DFT results

- TaNbCo6 in No. 187: PET-OMat-S (machine-learned potential) volume 12.0 Å³/atom
- NbTi3O8 in No. 10: rev-vdW-DF2 (remark: doubtful: it includes the strain energy of another functional's geometry) energy relative to the C2/m structure -4.49 meV/atom